Compound & Symmetry & Functional & Mean interband ε2 from 800 to 2500 nm \\
\hline
Pd$_4$Pt$_2$In & C2/m, #12 & DFT-r2SCAN & 75 \\
La$_3$Sn$_4$ & Cmcm, #63 & DFT-r2SCAN & 28 \\